crystal; symmetry; system; theory; remark; hole eff. mass (directional harmonic avg.) [m_e]
InGa2P3; P3m1; +1.5% biaxial strain in the (0001) plane, other dimensions held; GLLB-SC; -; 0.233
monoclinic InSc2Y3N6; P2/m, No. 10; ε_[100] = +1.5%, uniaxial; PBE; doubtful; 0.474
orthorhombic NbScSr2O6; Pmm2, No. 25; -; rSCAN; doubtful; 1.488
cubic SnGe5N8; F-43m, No. 216; ε_[001] = +1.6%, uniaxial; PBE; doubtful; 0.997
trigonal CdPbS2; P3m1, No. 156; at 2 gigapascals; r2SCAN; doubtful; 0.661
BiTaC2; P63mc; -; r2SCAN+D3(BJ); -; 0.472
tetragonal ScLuO2Cl2; P4mm, No. 99; -; LDA; doubtful; 0.977
TaSbO5; I4mm; at 7.5 GPa; r2SCAN; doubtful; 1.432